DFT results

| crystal | symmetry | functional | mean density of states in a window of roughly ±0.2 eV centred on E_F [states/eV per atom] | Fermi velocity averaged over the Fermi surface [10⁵ m/s] | energy relative to the R-3m phase [meV atom⁻¹] |
|---|---|---|---|---|---|
| tetragonal YCaSe2 | P4/mmm, No. 123 | MS0 | 0.306 | 7.664 | 4.44 |